Simulation summary

[r2SCAN meta-GGA] HgMgS2 (P3m1, #156): electron effective mass = 0.13 m_e